Relaxed structures from a DFT study of Ta on Hf's site next to interstitial N in HfO2 (P21/c)

They can include metastable forms and reference structures, such as a clean host or a free molecule. Learned potentials proposed many of the starting structures, and made any amorphous part.

A periodic cell (Hf47NO96Ta, charge +3, net moment 1 μB), relaxed in r2SCAN:
145
Lattice="-4.2421 10.3633 -5.2226 4.2421 10.3633 5.2226 11.0983 -5.1817 -5.2226" pbc="T T T"
Hf 7.738 7.555 -8.944
O 6.208 6.437 -7.929
O 6.669 3.939 -7.734
O 6.686 9.101 -7.705
O 8.488 1.744 -7.015
O 3.392 6.903 -7.008
O 8.557 6.875 -7.042
Hf 5.079 2.8 -6.756
Hf -0.013 7.998 -6.749
Hf 5.088 8.002 -6.745
Hf 7.286 5.339 -6.376
Hf 7.31 0.225 -6.31
Hf 2.188 5.398 -6.311
Hf 2.188 10.588 -6.33
Hf 7.29 10.589 -6.327
O 9.121 9.587 -6.173
O 9.018 -0.858 -6.032
O 3.931 4.317 -6.041
O 9.018 4.338 -5.97
O -1.198 9.49 -6.025
O 3.921 9.521 -6.047
O 10.913 6.495 -5.42
O 10.841 -3.847 -5.329
O 5.74 1.349 -5.346
O 10.854 1.328 -5.329
O 0.622 6.52 -5.333
O 5.811 6.487 -5.284
O 0.62 11.707 -5.339
O 5.75 11.71 -5.329
O 10.86 11.694 -5.336
O 6.271 3.885 -5.112
O 1.125 9.038 -5.116
O 6.201 9.026 -5.097
N 8.92 7.593 -4.708
O 8.279 6.409 -4.459
O 8.052 0.887 -4.417
O 2.931 6.042 -4.407
O 8.039 11.132 -4.375
O -2.186 11.232 -4.418
O 2.917 11.246 -4.42
Hf 9.86 10.298 -4.181
Hf 9.771 15.329 -4.153
Hf 9.766 -0.208 -4.136
Hf 4.611 4.919 -4.136
Hf 9.911 4.884 -4.121
Hf -0.449 10.171 -4.143
Hf 4.611 10.183 -4.143
Hf 12.016 2.338 -3.689
Hf 6.877 2.387 -3.695
Hf 1.754 7.564 -3.706
Hf 12.016 7.552 -3.702
O 8.604 8.468 -3.726
Hf 1.744 12.748 -3.689
Hf 6.874 12.734 -3.699
Hf 12.036 12.765 -3.701
Hf 6.564 7.582 -3.61
O 8.619 13.783 -3.455
O 8.613 -1.73 -3.41
O 3.471 3.432 -3.424
O 8.57 3.571 -3.402
O 3.503 8.62 -3.42
O -1.628 8.671 -3.394
O -1.605 13.763 -3.352
O 3.459 13.847 -3.4
O 5.309 1.253 -2.739
O 10.409 1.257 -2.716
O 5.201 6.405 -2.688
O 10.409 6.427 -2.744
O 0.174 6.451 -2.723
O 5.305 11.608 -2.719
O 0.148 11.666 -2.716
O 10.445 11.656 -2.735
O 5.319 16.795 -2.718
O 5.803 -1.255 -2.507
O 0.672 3.926 -2.502
O 5.781 3.925 -2.491
O 10.937 3.91 -2.506
O 0.686 9.129 -2.509
O 5.771 9.093 -2.485
O 10.775 9.122 -2.53
O 5.806 14.272 -2.505
O 0.612 14.234 -2.421
O 7.591 6.904 -1.895
O 2.499 1.712 -1.814
O 7.625 1.741 -1.815
O 12.71 1.751 -1.762
O 2.458 6.922 -1.767
O 12.692 6.943 -1.785
O 2.517 12.08 -1.817
O 7.614 12.093 -1.803
O 2.514 17.263 -1.809
Hf -0.898 2.809 -1.517
Hf 4.208 2.801 -1.517
Hf 9.332 2.822 -1.513
Hf 9.364 7.926 -1.465
Hf -0.881 7.985 -1.522
Hf 4.155 7.985 -1.462
Ta -0.959 13.175 -1.471
Hf 4.232 13.17 -1.521
Hf 1.327 0.213 -1.089
Hf 1.314 5.381 -1.084
Hf 6.43 5.384 -1.057
Hf 11.573 5.39 -1.078
Hf 1.352 10.592 -1.13
Hf 6.437 10.585 -1.077
Hf 1.359 15.757 -1.1
O 8.173 9.472 -0.908
O 3.033 4.294 -0.781
O 8.153 4.316 -0.791
O 13.296 4.342 -0.835
O 3.05 9.514 -0.797
O 3.045 14.666 -0.801
O 4.852 6.513 -0.087
O 9.982 6.518 -0.109
O 4.861 11.697 -0.102
O 0.237 3.84 0.116
O 5.357 3.864 0.146
O 10.474 3.854 0.109
O 0.273 9.001 0.112
O 5.359 9.032 0.115
O 10.475 9.019 0.107
O 0.195 14.172 0.097
O 5.362 14.211 0.111
O 0.245 19.382 0.107
O 2.049 5.991 0.848
O 12.288 6.034 0.819
O 7.2 6.078 0.786
O 2.044 11.209 0.83
O 7.186 11.218 0.788
O 2.05 16.4 0.809
Hf 3.779 4.955 1.118
Hf 8.898 4.957 1.102
Hf 8.908 10.149 1.075
Hf 3.79 10.152 1.101
Hf 3.797 15.333 1.092
Hf 6.007 7.564 1.523
Hf 11.128 7.558 1.543
Hf 5.987 12.723 1.522
O 2.633 8.603 1.787
O 7.736 8.644 1.784
O 2.591 13.836 1.807
O 4.446 6.417 2.512
O 4.413 11.624 2.507
O 4.928 9.108 2.721
Hf 3.36 7.997 3.685

A periodic cell (Hf47NO96Ta, charge +2), relaxed in r2SCAN:
145
Lattice="-4.2421 10.3633 -5.2226 4.2421 10.3633 5.2226 11.0983 -5.1817 -5.2226" pbc="T T T"
Hf 7.732 7.541 -8.947
O 6.206 6.431 -7.933
O 6.668 3.928 -7.721
O 6.688 9.092 -7.697
O 8.576 6.805 -7.087
O 8.489 1.731 -7.02
O 3.384 6.907 -7.011
Hf 5.077 2.803 -6.746
Hf -0.022 7.992 -6.749
Hf 5.082 8.008 -6.737
Hf 7.312 0.222 -6.302
Hf 7.291 5.336 -6.349
Hf 2.193 5.4 -6.309
Hf 2.175 10.591 -6.324
Hf 7.28 10.591 -6.317
O 9.113 9.593 -6.157
O 9.029 -0.856 -6.028
O 3.937 4.328 -6.039
O 9.024 4.304 -5.975
O -1.201 9.487 -6.03
O 3.891 9.517 -6.046
O 10.877 6.512 -5.389
O 10.843 -3.853 -5.335
O 10.857 1.328 -5.327
O 5.744 1.354 -5.337
O 0.62 6.518 -5.333
O 5.81 6.516 -5.315
O 0.603 11.709 -5.332
O 5.742 11.728 -5.326
O 10.85 11.682 -5.325
O 6.264 3.887 -5.098
O 1.113 9.037 -5.112
O 6.147 9.092 -5.103
N 8.524 7.609 -4.866
O 8.056 0.884 -4.407
O 2.936 6.053 -4.412
O 8.288 6.247 -4.418
O 8.03 11.134 -4.37
O -2.182 11.235 -4.438
O 2.901 11.258 -4.42
Hf 9.839 10.25 -4.153
Hf 9.769 -0.213 -4.132
Hf 9.908 4.89 -4.113
Hf 4.635 4.952 -4.125
Hf -0.457 10.166 -4.137
Hf 4.599 10.188 -4.132
Hf 9.773 15.325 -4.144
Hf 12.014 2.341 -3.685
Hf 6.879 2.385 -3.688
Hf 1.752 7.564 -3.702
Hf 6.698 7.633 -3.686
Hf 12.007 7.554 -3.688
Hf 6.872 12.737 -3.698
Hf 1.729 12.75 -3.675
Hf 12.021 12.75 -3.697
O 8.706 8.436 -3.622
O 8.612 -1.73 -3.413
O 3.476 3.455 -3.42
O 8.579 3.546 -3.4
O 3.481 8.639 -3.416
O -1.634 8.662 -3.401
O 3.451 13.848 -3.394
O 8.617 13.785 -3.45
O -1.625 13.764 -3.332
O 10.41 1.249 -2.711
O 5.304 1.255 -2.735
O 0.179 6.446 -2.723
O 5.254 6.43 -2.721
O 10.446 6.411 -2.72
O 5.299 11.621 -2.718
O 10.43 11.644 -2.727
O 0.146 11.651 -2.7
O 5.313 16.796 -2.718
O 5.792 -1.257 -2.505
O 0.679 3.927 -2.5
O 5.782 3.928 -2.481
O 10.939 3.9 -2.492
O 0.681 9.122 -2.504
O 5.784 9.109 -2.501
O 10.839 9.127 -2.502
O 5.802 14.277 -2.502
O 0.593 14.225 -2.401
O 7.599 6.92 -1.854
O 2.503 1.711 -1.821
O 7.617 1.741 -1.807
O 12.709 1.751 -1.759
O 2.481 6.907 -1.78
O 12.713 6.934 -1.777
O 2.513 12.078 -1.807
O 7.607 12.102 -1.799
O 2.503 17.256 -1.805
Hf -0.892 2.81 -1.518
Hf 4.21 2.808 -1.514
Hf 9.327 2.826 -1.509
Hf 9.362 7.925 -1.489
Hf -0.883 7.983 -1.521
Hf 4.19 7.984 -1.495
Hf 4.228 13.171 -1.519
Ta -1.008 13.155 -1.433
Hf 1.328 0.212 -1.098
Hf 1.32 5.387 -1.082
Hf 6.433 5.409 -1.076
Hf 11.573 5.39 -1.072
Hf 1.341 10.591 -1.116
Hf 6.44 10.58 -1.087
Hf 1.34 15.747 -1.091
O 8.189 9.493 -0.905
O 3.024 4.282 -0.766
O 8.152 4.321 -0.792
O 13.297 4.334 -0.827
O 3.052 9.507 -0.806
O 3.037 14.664 -0.796
O 4.849 6.51 -0.097
O 9.983 6.519 -0.107
O 4.864 11.696 -0.106
O 0.241 3.837 0.119
O 10.473 3.861 0.116
O 0.284 9.004 0.111
O 5.363 9.029 0.107
O 10.477 9.022 0.116
O 0.181 14.165 0.117
O 5.361 14.213 0.111
O 0.247 19.377 0.111
O 5.35 3.864 0.156
O 2.051 5.996 0.849
O 12.292 6.035 0.825
O 7.19 6.071 0.794
O 2.041 11.209 0.828
O 7.187 11.22 0.789
O 2.049 16.395 0.813
Hf 3.772 4.941 1.13
Hf 8.89 4.959 1.102
Hf 3.788 10.147 1.091
Hf 8.906 10.145 1.074
Hf 3.795 15.33 1.093
Hf 6 7.557 1.521
Hf 11.123 7.558 1.54
Hf 5.998 12.727 1.519
O 2.631 8.606 1.793
O 7.728 8.639 1.782
O 2.6 13.828 1.808
O 4.44 6.411 2.512
O 4.42 11.621 2.499
O 4.924 9.102 2.718
Hf 3.358 7.99 3.694

A periodic cell (Hf47NO96Ta), relaxed in r2SCAN:
145
Lattice="-4.2421 10.3633 -5.2226 4.2421 10.3633 5.2226 11.0983 -5.1817 -5.2226" pbc="T T T"
Hf 7.743 7.541 -8.963
O 6.212 6.439 -7.95
O 6.664 3.92 -7.719
O 6.664 9.101 -7.734
O 8.6 6.818 -7.134
O 8.481 1.723 -7.023
O 3.383 6.898 -7.029
Hf 5.096 2.797 -6.748
Hf -0.025 7.978 -6.733
Hf 5.094 7.993 -6.744
Hf 7.226 10.629 -6.355
Hf 7.3 0.215 -6.324
Hf 2.204 5.392 -6.309
Hf 7.316 5.394 -6.312
Hf 2.195 10.582 -6.309
N 9.103 9.557 -6.23
O 9.029 -0.866 -6.046
O 3.926 4.309 -6.032
O 9.027 4.306 -6.026
O -1.197 9.493 -6.03
O 3.913 9.497 -6.036
O 5.761 6.53 -5.357
O 10.864 6.52 -5.397
O 10.847 -3.85 -5.347
O 5.734 1.334 -5.331
O 10.853 1.335 -5.341
O 0.632 6.505 -5.329
O 8.944 8.421 -5.287
O 0.62 11.699 -5.332
O 5.696 11.723 -5.336
O 10.857 11.705 -5.327
O 6.245 3.856 -5.115
O 1.109 9.024 -5.108
O 6.216 9.066 -5.109
O 8.041 11.241 -4.475
O 8.049 0.87 -4.422
O 2.95 6.055 -4.417
O 8.065 6.064 -4.419
O -2.186 11.214 -4.447
O 2.926 11.226 -4.413
Hf 9.761 -0.223 -4.153
Hf 9.737 10.111 -4.172
Hf 4.678 4.985 -4.137
Hf 9.771 4.964 -4.136
Hf -0.468 10.141 -4.144
Hf 4.648 10.144 -4.121
Hf 9.773 15.32 -4.136
Hf 6.873 2.374 -3.703
Hf 11.988 2.377 -3.712
Hf 1.759 7.552 -3.701
Hf 6.945 7.618 -3.691
Hf 11.985 7.557 -3.714
Hf 1.765 12.737 -3.709
Hf 6.876 12.728 -3.707
Hf 11.977 12.723 -3.702
O -1.574 13.733 -3.461
O 8.596 -1.728 -3.429
O 3.49 3.476 -3.419
O 8.589 3.471 -3.421
O -1.637 8.634 -3.425
O 3.465 8.641 -3.422
O 3.477 13.826 -3.422
O 8.597 13.814 -3.422
O 8.41 8.917 -3.088
O 5.304 1.272 -2.711
O 10.392 1.264 -2.737
O 0.183 6.438 -2.727
O 5.335 6.47 -2.744
O 10.403 6.452 -2.746
O 0.172 11.639 -2.723
O 5.306 11.625 -2.73
O 10.413 11.597 -2.727
O 5.305 16.8 -2.715
O 5.796 -1.259 -2.49
O 0.68 3.929 -2.504
O 5.797 3.941 -2.5
O 10.907 3.93 -2.503
O 0.675 9.115 -2.506
O 5.753 9.117 -2.479
O 10.908 9.079 -2.519
O 0.644 14.24 -2.477
O 5.8 14.286 -2.5
O 2.501 1.733 -1.799
O 7.611 1.729 -1.805
O 12.713 1.723 -1.818
O 2.497 6.903 -1.801
O 7.651 6.876 -1.815
O 12.728 6.901 -1.807
O 2.506 12.08 -1.812
O 7.631 12.054 -1.815
O 2.496 17.26 -1.787
Ta -0.897 13.117 -1.561
Hf -0.895 2.803 -1.538
Hf 4.224 2.815 -1.524
Hf 9.319 2.831 -1.522
Hf -0.896 7.988 -1.53
Hf 4.226 7.983 -1.524
Hf 9.328 8.03 -1.481
Hf 4.229 13.166 -1.527
Hf 1.325 0.211 -1.102
Hf 1.321 5.397 -1.095
Hf 6.444 5.415 -1.099
Hf 11.55 5.405 -1.092
Hf 1.342 10.57 -1.1
Hf 6.45 10.566 -1.074
Hf 1.311 15.742 -1.078
O 3.045 4.32 -0.811
O 8.154 4.317 -0.8
O 13.268 4.308 -0.812
O 3.051 9.491 -0.81
O 3.057 14.681 -0.821
O 8.106 9.439 -0.65
O 4.863 6.505 -0.116
O 9.99 6.511 -0.097
O 4.873 11.688 -0.119
O 0.245 3.842 0.1
O 5.363 3.851 0.118
O 10.475 3.852 0.112
O 0.245 9.031 0.107
O 5.351 9.017 0.129
O 10.479 9.04 0.121
O 0.309 14.187 0.073
O 5.365 14.205 0.108
O 0.24 19.391 0.113
O 2.053 6.021 0.822
O 12.304 6.049 0.808
O 7.188 6.062 0.806
O 2.052 11.211 0.809
O 7.183 11.25 0.826
O 2.062 16.398 0.816
Hf 3.783 4.956 1.083
Hf 8.905 4.968 1.093
Hf 3.787 10.14 1.087
Hf 8.893 10.142 1.129
Hf 3.786 15.325 1.081
Hf 6.005 7.549 1.538
Hf 11.119 7.549 1.526
Hf 6.011 12.746 1.523
O 2.613 8.623 1.792
O 2.619 13.805 1.79
O 7.707 8.647 1.855
O 4.433 6.411 2.501
O 4.434 11.616 2.491
O 4.91 9.095 2.73
Hf 3.345 7.982 3.704
